Calculated properties

Task: estimate the r2SCAN+rVV10 result for the reaction MoO2Br2 → MoO2Br* + Br* on clean Pt(111) surface (lateral cell area: 1.07 nm²) (remark: its electronic state is in doubt).
Answer: Bader charge on the reacting Mo atom in the transition state 2.20 e and Bader charge on the reacting Br atom in the transition state -0.30 e

Q: What does r2SCAN+rVV10 give for the etch step HCl(g) → Cl (on 1 Mo) + H (on 2 Mo) (HCl splitting its H-Cl bond, starting over Mo and S) on monolayer MoS2, with one top S in 16 missing (1.40 nm² cell)?
A: The Bader charge on the reacting Mo atom in the transition state is 1.25 e, the Bader charge on the reacting S atom in the transition state is -0.66 e, the Bader charge on the reacting Cl atom in the transition state is -0.46 e and the Bader charge on the reacting H atom in the transition state is -0.09 e.

Task: estimate the r2SCAN+rVV10 result for the reaction O-H* + MoCl5 → O-MoCl4* + HCl at a full inhibitor layer of benzotriazole (bound by benzotriazole + OH* → C6H4N3* + H2O; 2.1 per nm²), less one molecule per cell, on a-SiO₂ with an OH site density of 4.1 sites/nm² (lateral cell area: 1.45 nm²) (remark: one patch of a glass that a learned potential made; the reference layer relaxed to a lower form; the slab has a lower form).
Answer: Bader charge on the reacting Mo atom in the transition state 2.20 e and Bader charge on the reacting Cl atom in the transition state -0.49 e

Q: What does r2SCAN+rVV10 give for the reaction C4H10N* → C4H9* + HN* at a full inhibitor layer of butylamine (bound by BuNH2 → C4H10N* + ½ H2; 5.9 per nm²) on bare Mo(110) (1.54 nm² cell)?
A: The Bader charge on the reacting Mo atom in the transition state is 0.20 e, the Bader charge on the reacting C atom in the transition state is -0.10 e and the Bader charge on the reacting N atom in the transition state is -1.20 e.